Calculations on the silver-hydrogen pair (Ag_Zn–Hᵢ) in ZnO (q = 0) with r2SCAN (remark: such values missed their lab check, which had only other elements) yield a Zn 2p ΔBE (initial state, defective minus perfect crystal, 2-atom average at 3.1 Å from the defect center) of 0.30 eV, a ΔE_B(Zn 2p) w.r.t. perfect bulk (initial-state approx., 1 atom, 3.2 Å from defect center) of 0.29 eV, a ΔE_B(Zn 2p) w.r.t. perfect bulk (initial-state approx., 1 atom, 3.4 Å from defect center) of -0.01 eV, a ΔE_B(Zn 2p) w.r.t. perfect bulk (initial-state approx., 1 atom, 3.5 Å from defect center) of -0.01 eV and a Zn 2p ΔBE (initial state, defective minus perfect crystal, 2-atom average at 3.6 Å from the defect center) of 0.03 eV.